r2SCAN+rVV10 predicts that the band of the antisymmetric deformation of CH3 bonded to C (mixed with the scissor of CH2 bonded to C and N; antisymmetric deformation of CH3 bonded to N; 7 modes per cell) at the reacting site after the step N-H* + Hf(NEtMe)4 → N-Hf(NEtMe)3* + HNEtMe on (101)-oriented alpha-cristobalite SiO₂ with 4.9 surface NH₂ sites per nm² (A_cell = 1.6 nm²) (remark: one of several forms of this termination; the product may have lower forms) has a contribution of the assigned motion to the band of 57 %.
r2SCAN+rVV10 predicts that the band of the scissor of SiH2 bonded to C and Si (mixed with the antisymmetric deformation of SiH3 bonded to Si; one mode per cell) at the reacting site after the step Si2H6(g) → Si2H5* + H* (at the two atoms of one dimer (bare Si and bare C)) on clean Si(001)-2×1 (2.4 nm² cell) (remark: the product may have lower forms) has a contribution of the assigned motion to the band of 55 %.
r2SCAN+rVV10 predicts that the band of the twist of SiH2 bonded to C and Ge (mixed with the rock of CH3 bonded to Si; one mode per cell) at the reacting site after the step SiH3CH3(g) → SiH2CH3* + H* (at two bonded surface atoms (bare Ge and bare Ge)) on otherwise hydrogen-terminated Ge(110) surface (A_cell = 1.4 nm²) (remark: the product may have lower forms) has a contribution of the assigned motion to the band of 71 %.
r2SCAN+rVV10 gives the band of the skeletal bend at Si bonded to three C and O (mixed with the skeletal bend at In bonded to six O; the lower in wavenumber of 2 such; one mode per cell) at the reacting site after the step O-H* + SiMe3(NMe2) → O-SiMe3* + HNMe2 on hydroxylated bixbyite In2O3(111), with 3.4 bridging OH per nm² (1.8 nm² cell) (remark: noisy force constants; the product may have lower forms; less sure, as it couples to atoms that were held) a contribution of the assigned motion to the band of 43 %.
r2SCAN+rVV10 gives the band of the up-and-down vibration of H bonded to three Ru (mixed with the rock of CH3 bonded to O; one mode per cell) at the reacting site before the step OMe* + H* → MeOH (earlier: MeOH dissociates at a bond to H) on clean (0001) surface of ruthenium (A_cell = 1.0 nm²) a contribution of the assigned motion to the band of 58 %.
r2SCAN+rVV10 predicts that the band of the Hf-F stretch of F bonded to three Hf (mixed with the skeletal bend at Hf bonded to five F and four O; skeletal bend at Hf bonded to four F and three O; 5 modes per cell) on fluorinated monoclinic HfO2(-111), with 18.3 F per nm² (A_cell = 1.3 nm²) (remark: less sure, as it couples to atoms that were held) has a contribution of the assigned motion to the band of 60 %.
r2SCAN+rVV10 predicts that the band of the wag of OH2 bonded to Al (the higher in wavenumber of 2 such; 2 modes per cell) on AlN(0001) with H₂O on one quarter of the topmost Al atoms and OH on all the others (A_cell = 1.0 nm²) (remark: the slab has an unscreened polarization field; noisy force constants) has a contribution of the assigned motion to the band of 71 %.
r2SCAN+rVV10 predicts that the band of the antisymmetric deformation of CH3 bonded to N (mixed with the umbrella of CH3 bonded to N; 8 modes per cell) at the reacting site after the step N-H* + SiMe2(NMe2)2 → N-SiMe(NMe2)2* + CH4 on (0001) face of beta-Si₃N₄ carrying 6.0 NH₂ sites and 6.0 NH sites per nm² (A_cell = 1.5 nm²) (remark: the product may have lower forms) has a contribution of the assigned motion to the band of 79 %.
r2SCAN+rVV10 gives the band of the bend of OH bonded to two Al (the 4th highest in wavenumber of 4 such; 3 modes per cell) at the reacting site after the step O-H* + Hf(MeCp)2Me(OMe) → O-Hf(MeCp)2(OMe)* + CH4 on hydroxylated α-Al2O3(0001), with 15.3 bridging OH per nm² (1.4 nm² cell) (remark: the product may have lower forms; less sure, as it couples to atoms that were held) a contribution of the assigned motion to the band of 27 %.